Computed values

crystal  space group  measured  functional  formation energy from the elements [eV atom⁻¹]
3R-zirconium(II) chloride  -  ZrCl2 (phase not stated): formation enthalpy -502 kJ/mol (298.15 K)  PBEsol  -1.81
RbAg2SbS4  P3221  -  HSE06+D3  -0.47
β-sodium ferrite  -  formation enthalpy -698.3 kJ/mol (orthorhombic, 298 K)  HSE06  -1.80
La3Si2  P4/mbm, #127  -  PBE  -0.63